Calculated properties

transition state in the aqueous oxidation of the Ge-H bond of GeH2(SiH3)-H (a cluster model of SiGe) by H2O2 with HF, 3 further explicit waters, etchant at 1 mol/L, its parts already together, one-step oxidation; at this point: Ge-O forms, H-O forms, Ge-H breaks, O-O breaks and H transfer by ωB97M-V/SMD//B3LYP-D4 (remark: probably too high, as this functional overestimates saddles with a long O-O bond) → Ge-H Wiberg bond order (bond to the leaving group) 0.64, intrinsic atomic orbital charge on the central Ge 0.30 e, intrinsic atomic orbital charge on the leaving H 0.02 e, Ge-O Wiberg bond order (forming bond) 0.12
the transition state in the aqueous cleavage of the Ge-H bond of GeH3-H by F⁻ with NH4⁺, 3 further explicit waters, etchant at 1 mol/L, its parts already together, direct path with no adduct; at this point: Ge-F forms, Ge-H breaks and H transfer by ωB97M-V/SMD//B3LYP-D4 → Ge-H Wiberg bond order (bond to the leaving group) 0.29, intrinsic atomic orbital charge on the central Ge 0.73 e, intrinsic atomic orbital charge on the leaving H -0.22 e, Ge-F Wiberg bond order (forming bond) 0.40